Compound & Symmetry & Case & Functional & DOS within ~0.2 eV of EF [states/eV per atom] & Energy relative to the unstrained structure [meV per atom] & Half-trace of the in-plane stress tensor (compression negative) [GPa] \\
\hline
Co3FeCa2Si2P2 & C2, #5 & (001) plane strained biaxially by -2.4% & optB88-vdW & 0.493 & 13.75 & -6.582 \\